{"formula": "Sc₄S₂TeSeH₄", "sg": "C2/m", "xc": "DD-r2SCANH", "calculated minimum direct energy gap [eV]": 1.691}